Simulation summary

According to SCAN, In4S4TeSe in P1 has a formation energy referenced to the C2 phases of In2S2Se and In2S2Te of 2.448 meV atom⁻¹.